| compound | space group | method | electron effective mass m* [m0] |
|---|---|---|---|
| ScAlO₃ | No. 8 | PBEsol | 0.71 |